compound  case  method  remark  ¹⁷O quadrupolar coupling constant C_Q [MHz]  asymmetry parameter of the nuclear quadrupole interaction
amorphous InGaZnO4 (cooled at 3 K/ps)  O atom (bonded to 1 In, 1 Ga and 2 Zn at 1.82 to 2.24 Å), defect-free, quenched sample 3  DFT (r2SCAN)  such values missed their lab check; a learned potential made the glass  2.31  0.69